{"formula": "4H-SiC", "sg": "P6_3mc", "case": "Cl_C-F_i pair, 4H polytype, charge +1, spin 1/2, on the hexagonal site of C, about C1 symmetry, nucleus: F with 1 Si at 1.75 Å, part of the defect, 2.81 Å from the atom with the most spin", "xc": "r2SCAN on HSE06 geometries", "net spin on the atom (in its Voronoi cell) [electrons]": 0.005}
{"formula": "m-HfO2", "case": "Lu_Hf-Sn_Hf pair, charge 0, spin 1/2, about C1 symmetry, nucleus: Hf with 7 O at 2.00 to 2.32 Å, 2.15 Å from the atom with the most spin", "xc": "PBEsol on HSE06 geometries", "net spin on the atom (in its Voronoi cell) [electrons]": -0.009}